First-principles data

| Formula | Symmetry | Case | Method | Result |
|---|---|---|---|---|
| Ru₂CuAl | No. 123 | - | DFT-r2SCAN | ρλ along the c-axis 7.471 10⁻¹⁶ Ω m² |
| Ta₂Pd₃Ag | No. 99 | - | DFT-PBEsol | ρλ along the c-axis 39.25 10⁻¹⁶ Ω m² |
| BaLaCu₂Ge₂ | No. 164 | - | DFT-r2SCAN | ρλ along the c-axis 181.2 10⁻¹⁶ Ω m² |
| LaCuSb | P63/mmc | - | DFT-r2SCAN | ρλ along the c-axis 22.18 10⁻¹⁶ Ω m² |
| YScTe | No. 129 | - | DFT-PBEsol | ρλ along the c-axis 19.89 10⁻¹⁶ Ω m²; isotropic Poisson ratio (VRH) 0.287; longitudinal acoustic velocity (polycrystalline average) 4.566 km s⁻¹; transverse elastic wave velocity in the polycrystal 2.497 km s⁻¹; θD from elastic constants 286.9 K |
| LaZrCu2Ga2 | P-6m2 | - | DFT-PBEsol | ρλ along the c-axis 15.20 10⁻¹⁶ Ω m²; isotropic Poisson ratio (VRH) 0.289; longitudinal acoustic velocity (polycrystalline average) 4.678 km s⁻¹; transverse elastic wave velocity in the polycrystal 2.548 km s⁻¹; θD from elastic constants 318.4 K |
| Lu3GeS2 | P-3m1 | on the lattice of Sc3GeS2 | DFT-PBEsol | ρλ along the c-axis 21.72 10⁻¹⁶ Ω m² |
| ZrRh₂ | No. 194 | - | DFT-r2SCAN | ρλ along the c-axis 9.977 10⁻¹⁶ Ω m² |
| Pd₂CdCu₃ | No. 123 | - | DFT-r2SCAN | ρλ along the c-axis 13.44 10⁻¹⁶ Ω m² |
| VAgSi₂ | No. 123 | - | DFT-r2SCAN | ρλ along the c-axis 35.21 10⁻¹⁶ Ω m² |
| Ti₃WNi₂ | No. 123 | - | DFT-r2SCAN | ρλ along the c-axis 13.84 10⁻¹⁶ Ω m² |
| PtNiSi₄ | No. 166 | - | DFT-PBEsol | ρλ along the c-axis 16.34 10⁻¹⁶ Ω m² |
| MgScTi₂N | No. 123 | - | DFT-r2SCAN | ρλ along the c-axis 13.98 10⁻¹⁶ Ω m² |
| Sr₂AgGa | No. 123 | - | DFT-PBEsol | ρλ along the c-axis 14.15 10⁻¹⁶ Ω m²; isotropic Poisson ratio (VRH) 0.267; longitudinal acoustic velocity (polycrystalline average) 3.335 km s⁻¹; transverse elastic wave velocity in the polycrystal 1.879 km s⁻¹; θD from elastic constants 204.5 K |
| BaSrLi | I4mm | - | DFT-r2SCAN | ρλ along the c-axis 20.87 10⁻¹⁶ Ω m² |
| Zr₄SeS | No. 187 | - | DFT-PBEsol | ρλ along the c-axis 31.38 10⁻¹⁶ Ω m²; isotropic Poisson ratio (VRH) 0.285; longitudinal acoustic velocity (polycrystalline average) 5.619 km s⁻¹; transverse elastic wave velocity in the polycrystal 3.081 km s⁻¹; θD from elastic constants 374.1 K |
| Sc₂ZrCu₃ | No. 123 | - | DFT-r2SCAN | ρλ along the c-axis 10.97 10⁻¹⁶ Ω m² |
| MgPt₂In | No. 123 | - | DFT-r2SCAN | ρλ along the c-axis 7.581 10⁻¹⁶ Ω m² |
| BaPdInZn₂ | No. 107 | using the BaPdInSn₂ cell parameters | DFT-PBEsol | ρλ along the c-axis 26.98 10⁻¹⁶ Ω m² |
| Sr₂CaZn₃ | No. 123 | - | DFT-PBEsol | ρλ along the c-axis 19.54 10⁻¹⁶ Ω m² |
| SrPt3Cu2 | P6/mmm | - | DFT-PBEsol | ρλ along the c-axis 17.09 10⁻¹⁶ Ω m²; isotropic Poisson ratio (VRH) 0.302; longitudinal acoustic velocity (polycrystalline average) 4.378 km s⁻¹; transverse elastic wave velocity in the polycrystal 2.330 km s⁻¹; θD from elastic constants 301.0 K |
| Cu₄Si | No. 121 | - | SOGGA | ρλ along the c-axis 21.08 10⁻¹⁶ Ω m² |
| Nb2Cu | I4/mcm | - | DFT-PBEsol | ρλ along the c-axis 13.88 10⁻¹⁶ Ω m² |
| AuPd | No. 141 | - | DFT-PBEsol | ρλ along the c-axis 16.47 10⁻¹⁶ Ω m² |